When Mn5CrO8 (C2/m, no. 12) is calculated with PBEsol+DMFT at 600 K, the share of the density of states projected onto magnetic ions at the poorer edge of that gap is 48 %.
When LuMoO4(OH) (C2/c, no. 15) is calculated with DFT-r2SCAN, the enthalpy of formation is -2.50 eV atom⁻¹.
We ran DFT-r2SCAN on Ra2YBiO6 (Fm-3m, no. 225) and found that its net magnetic moment μ is 0.00 μ_B/atom.
When CuCo2ScO6 (R3, no. 146) is calculated with r²SCAN+rVV10, the atomic volume is 9.4 Å³/atom.
When PdRuF7 (Cccm) is calculated with r²SCAN+rVV10, the ρ_calc is 4.08 g cm⁻³, the E_compound − E_competing phases is 78 meV atom⁻¹ and the crystal binding energy relative to isolated atoms is 3.62 eV atom⁻¹.
We ran r²SCAN+U on NiCoFeO4 (Imma) and found that its DOS at E_F is 0.01 per eV per atom.
We ran DFT-HSE06 on potassium thioantimonate (K3SbS4) (I-43m, no. 217) and found that its computed direct gap E_g^dir is 3.61 eV and its ρ_calc is 2.55 g cm⁻³.
We ran r²SCAN+rVV10 on TlInBrCl (P21/m, no. 11) and found that its atomic volume is 30.4 Å³/atom.